DFT results

Within r2SCAN+rVV10, the (201) surface of Zr2Nb2C3 in C2/m is found to have a vacuum work function of 3.57 eV.
Within r2SCAN+rVV10, the TaNbB (131) surface in Cmcm, no. 63 is found to have a vacuum work function of 3.79 eV.
The (10-10) surface of Ag3Al in P63/mmc was studied in r2SCAN, where its vacuum work function equals 4.54 eV.
Within r2SCAN, the delta-Ce11O20 (20-1) surface is found to have a vacuum work function of 3.70 eV.
Within r2SCAN, the Ti5N4 (310) surface in I4/m, no. 87 is found to have a vacuum work function of 2.98 eV.
Within r2SCAN, the La3CoZn (20-1) surface in C2/m, no. 12 (no spin) is found to have a vacuum work function of 2.58 eV.
the ZrMnSi (210) surface in Pnma, no. 62 was studied in r2SCAN+rVV10, where its vacuum work function equals 4.41 eV.
Within r2SCAN, the MoPd3 (100) surface in Pmmn, no. 59 is found to have a vacuum work function of 4.98 eV.
The (100) surface of Ho5Tl2Sb2 in Cmce was studied in PBEsol, where its vacuum work function equals 4.03 eV.
Within r2SCAN, the HoTl (321) surface in Pm-3m, no. 221 is found to have a vacuum work function of 3.54 eV.
Within r2SCAN+rVV10, the (410) surface of CaRhAs2 in Pnma is found to have a vacuum work function of 4.21 eV.
Within r2SCAN, the VAu4 (121) surface in I4/m, no. 87 is found to have a vacuum work function of 4.82 eV.